DFT results

Q: What does HSE06 hybrid DFT give for triclinic Pb₆Te₃SeBr₄ in #1 (remark: doubtful: it includes the strain energy of another functional's geometry)?
A: The Pb₃Te₂Br₂–Pb₃Se₂Br₂ mixing energy (C2/m endmembers as reference) is 4.000 meV/atom.